Computed values

1. Fe2PdZn (space group Pmm2): PBE formation energy 0.24 eV/atom